| Formula | Symmetry | Case | Theory | Remark | Result |
|---|---|---|---|---|---|
| isolated Rh atom on suspended defect-free single-layer h-BN, strained 2% biaxially in tension | - | where it lands, in a periodic sheet of 72 atoms | r²SCAN+rVV10 | - | absolute HOMO level on the vacuum scale, atom side -4.25 eV; absolute LUMO level on the vacuum scale, atom side -3.10 eV |
| SiMe3(NEt2) adsorbed on bare W(110) | - | coverage 0.88 per nm², intact | r²SCAN+rVV10 | - | shortest bond length between an N atom of the adsorbate and an W atom of the surface 2.58 Å; shortest bond length between an H atom of the adsorbate and an W atom of the surface 2.20 Å; largest change in Si–N bond distance upon adsorption 0.097 Å; largest change in C–N bond distance upon adsorption 0.039 Å; largest change in C–H bond distance upon adsorption 0.027 Å |
| Ga2PtLi | Fm-3m | - | r2SCAN meta-GGA | not checked against measurements | G/A (ballistic) across (001) 0.683 ×10¹⁵ S/m²; G/A (ballistic) across (110) 0.669 ×10¹⁵ S/m²; G/A (ballistic) across (111) 0.697 ×10¹⁵ S/m²; direction-averaged specific Sharvin conductance 0.683 ×10¹⁵ S/m² |
| one Mn atom on free-standing monolayer h-BN with a single B vacancy | - | where it lands | r²SCAN+rVV10 | - | net atomic charge of Mn from Bader analysis 1.43 e; Hirshfeld atomic spin moment, Mn 3.64 Bohr magnetons; net spin moment 4 Bohr magnetons; minimum Mn–N distance 1.80 Å |
| ceria (CeO2) | Fm-3m | In on Ce's site | r2SCAN meta-GGA | the spin is unsure | no. of unpaired e⁻ (charge +2) 1; no. of unpaired e⁻ (charge +1) 0.0; no. of unpaired e⁻ (charge -1) 0.0; In site-projected magnetic moment inside the PAW augmentation sphere, defect charge +2 -0.01 Bohr magnetons |
| reaction [Ge(H3SiO4)(OH)4]⁻(aq) ⇌ [Ge(H2SiO4)(OH)4]²⁻(aq) + H⁺(aq) | - | ligand, in any protonation state: silicate | ωB97M-V/C-PCM//B3LYP-D4 with no outer waters and a literature proton hydration energy | the same calculation in ωB97M-V/SMD missed its lab check | dissociation constant (pKa, 25 °C) 19.8 |
| the aqueous cleavage of the Si-H bond of Si(OH)2F-H by OH⁻ | - | 3 further explicit waters, etchant at 1 mol/L, an alternative to the lowest path found, associative path | r²SCAN-D4/SMD//B3LYP-D4 | this method missed its lab check | Gibbs free energy of activation ΔG‡ at 25 °C for the greatest climb from the reactants or any previously reached minimum 43.2 kJ mol⁻¹ |
| α-cristobalite SiO2(101) slab with single (Q3) silanols at a coverage of 4.9 nm⁻² | - | Si atom (in C4H12NSi; bonded to N and 2 C, and to O of the surface) of the adsorbed product of the step O-H* + SiMe2(NMe2)2 → O-SiMe2(NMe2)* + HNMe2, coverage 0.61 per nm² | r²SCAN+rVV10 | the product may have lower forms | d(Si–N) 1.76 Å; d(Si–C) 1.85 Å; d(Si–O_surf) 1.64 Å; vertical distance above the highest heavy atom of the adsorbate-free surface 1.6 Å |
| elementary step Si3H8* → SiH3SiHSiH3* + H* on the Ru/Si-terminated (110) surface of RuSi in the CsCl structure type | - | - | harmonic transition-state theory on r²SCAN+rVV10//rev-vdW-DF2 | the same calculation in rev-vdW-DF2 missed its lab check on barriers; the surface itself rearranges; it probably has a faster way to split | log10 of the reactive sticking coefficient at 300 °C 0.0 |
| gaseous IrH(PF3)4 | - | name: hydridotetrakis(trifluorophosphine)iridium | binary-encounter-Bethe (BEB) theory on Hartree-Fock orbitals with an ωB97M-V threshold | not checked against measurements; Hartree-Fock's electronic state may differ from DFT's | total ionisation cross section σ_ion for 70 eV electrons 22.6 Å²; total ionisation cross section σ_ion for 100 eV electrons 24.2 Å²; total ionisation cross section σ_ion for 200 eV electrons 22.0 Å²; total ionisation cross section σ_ion for 500 eV electrons 14.5 Å²; total ionisation cross section σ_ion for 1000 eV electrons 9.19 Å² |
| formation of the Ga(NH2)⁺/H⁻ ion pair in electron collisions with free GaH(NH2) molecules | - | - | PBE0-D3(BJ)//ωB97X-D3(BJ) | not checked against measurements | reaction threshold energy from thermochemistry at 0 K 9.16 eV |
| the reaction Al(N(CH3)2)2* + TiF4* → Al(N(CH3)2)2F* + TiF3* on Al-terminated γ-TiAl(110) | - | - | RPBE//rev-vdW-DF2 | this method puts whole depositions too far uphill; may include the slab's own magnetism | reaction energy at infinite separation of the adsorbed species 0.37 eV |